First-principles data

Compound; Case; Theory; Calculated direct band gap [eV]
rock salt SrPo(110); thickness t = 11.9 Å; HSE06; 1.598